First-principles data

Crystal; Space group; System; Theory; Result; experiment
YbVO4; I41/amd; -; DFT (r2SCAN); formation energy -3.1 eV atom⁻¹; -
PtSr2Si3; Fmmm, no. 69; -; DFT (r2SCAN); net magnetic moment μ 0.0 μB per atom; -
titanium monocarbide; P6_3/mmc, no. 194; -; DFT (r2SCAN); "ρ 4.90 g cm⁻³; cohesive energy (E_coh) 7.07 eV atom⁻¹; D(EF) 0.14 per eV per atom"; "TiC (Fm-3m): density = 4.92 g/cm³ (298 K); TiC (cubic, Fm-3m): cohesive energy = 7.1 eV per atom (atomization energy from thermochemical data at 298 K)"
CsNaCo4As4; P4/mmm; -; DFT-PBEsol; net magnetic moment μ 0.0 μB per atom; -
ScLiCl2; P6_3/mmc, no. 194; -; r2SCAN+rVV10; formation energy -1.7 eV atom⁻¹; -
Os3W5B2C5; R3m, no. 160; non-spin-polarized; DFT (r2SCAN); mean atomic volume 11 Å³/atom; -
TcN4Cl2; I4/mmm, no. 139; -; r2SCAN+rVV10; net magnetic moment μ 0.0 μB per atom; -
(H3O)Na3(SO4)2·H2O; P1, no. 1; non-spin-polarized; DFT (r2SCAN); formation energy -1.5 eV atom⁻¹; -